{"formula": "the sublimation 1/2 Mn2(C4H14NSi2)4(s) → MnC8H28N2Si4(g) (C4H14NSi2 has SMILES C[SiH](C)[N-][SiH](C)C)", "case": "molecular crystal, space group P-1, 1 formula unit per primitive cell", "xc": "PBE0-D4//rev-vdW-DF2", "remark": "the same calculation in rev-vdW-DF2 missed its lab check on differences between like compounds; the crystal's bond lengths may be wrong, to judge by measurements", "sublimation enthalpy at 298 K [kJ/mol]": 172.8}